Simulation summary

Formula, Symmetry, System, Functional, Remark, Result
WAs2, C2/m, +3% uniaxial strain along [010], OFR2, -, N(E) within ~0.2 eV of EF 0.434 states/eV per atom; strain energy per atom 8.003 meV atom⁻¹; stress along the uniaxial loading direction (positive for tension) 4.788 GPa
Hf2O, "P4_2/mnm, No. 136", -, HSE, doubtful: it includes the strain energy of another functional's geometry, E_form -1.70 eV per atom
HgCd2S2Te, "Imm2, No. 44", "(010) in-plane biaxial strain of +3%, no out-of-plane cell relaxation", HSE, without LO-TO splitting, highest Γ-point phonon frequency 250 cm^-1
La2YFe3Si6, C2/m, -, DFT-LDA, -, computed energy gap 0.00 eV